Simulation summary

compound & space group & theory & remark & net spin moment [Bohr magnetons per atom] & expt. \\
\hline
ordered Fe$_{3}$Ga$_{0.5}$Al$_{0.5}$ & No. 123 & PBE & - & 1.73 & - \\
gamma-LiFeO2 & I41/amd & r2SCAN & - & 0.00 & - \\
LaYCo$_{10}$ & No. 191 & r2SCAN & - & 1.33 & - \\
SrAuTeF & P4/nmm & r2SCAN & - & 0.00 & - \\
Sc$_{3}$Ti$_{5}$Nb$_{8}$ & No. 221 & r2SCAN & - & 0.18 & - \\
cubic CuFe2O4 & Fd-3m & r2SCAN & the magnetic order is undecided & 0.14 & saturation moment per atom 0.186 μB (spinel, 0 K) \\
TiV$_{2}$O$_{7}$ & No. 38 & r2SCAN & - & 0.00 & - \\
ZrWO$_{4}$F$_{2}$ & No. 1 & r2SCAN & - & 0.00 & - \\
CuInGaO4 & R3m & r2SCAN & the magnetic order is undecided & 0.15 & - \\
CuMoCl$_{4}$ & No. 2 & r2SCAN+rVV10 & - & 0.00 & - \\
Ba$_{3}$InTe$_{4}$I & No. 140 & r2SCAN & - & 0.00 & - \\
Li$_{2}$RuZn$_{3}$ & No. 164 & r2SCAN & - & 0.00 & - \\
TlCu$_{2}$Te$_{2}$ & No. 139 & HSEsol & - & 0.00 & - \\
SrRu$_{2}$GaGe & No. 43 & PBE & - & 0.00 & - \\
NbS2 & R3m & PBE & - & 0.00 & - \\
Cu$_{2}$MgO$_{4}$ & No. 12 & r2SCAN+rVV10 & - & 0.00 & - \\
BaCa$_{2}$Br$_{6}$ & No. 121 & r2SCAN+rVV10 & - & 0.00 & - \\
Ca2MgMn2As2O2 & I-4m2 & r2SCAN & - & 0.00 & - \\
ordered CsI$_{0.8}$Br$_{0.2}$ & No. 87 & r2SCAN+rVV10 & - & 0.00 & - \\
Lu2MgS4 & Pnma & HSE06 & - & 0.00 & - \\
O3-type KCrO$_{2}$ & - & r2SCAN+U+rVV10 & - & 0.00 & - \\
Hf$_{8}$B$_{3}$Te$_{6}$ & No. 166 & r2SCAN+rVV10 & the magnetic order is undecided & 0.05 & - \\
Bi$_{2}$Ge$_{7}$Te$_{10}$ & No. 160 & r2SCAN+rVV10 & - & 0.00 & - \\
LuRe$_{2}$CP & No. 63 & r2SCAN & - & 0.00 & - \\